Simulation summary

transition-state theory on r2SCAN+rVV10 (no better than guessing on published processes) predicts that the initial uptake of tricarbonyl(1,3-cyclohexadiene)ruthenium after the inhibitor pyridine (100 Pa; a full layer wherever it stays) on bare TiN(100) versus amorphous Si3N4 with 4.3 NH2 and 4.3 NH per nm² (precursor at 10 Pa) (remark: this method missed its lab check on sticking probabilities; first steps on ideal surfaces, not a film's selectivity; one patch of a glass that a learned potential made; the limits are for a further step that takes 1 s or no time; the slab has a lower form; this approach missed its lab check on selectivity; uptake on TiN(100) is rough) has a lower limit of log10 of the uptake rate on TiN(100) over that on Si3N4 (150 °C) of -16.5, a lower limit of log10 of the uptake rate on TiN(100) over that on Si3N4 (250 °C) of -16.1, a lower limit of log10 of the uptake rate on TiN(100) over that on Si3N4 (350 °C) of -15.9, a upper limit of log10 of the uptake rate on TiN(100) over that on Si3N4 (150 °C) of -11.5, a upper limit of log10 of the uptake rate on TiN(100) over that on Si3N4 (250 °C) of -9.7 and a upper limit of log10 of the uptake rate on TiN(100) over that on Si3N4 (350 °C) of -8.5.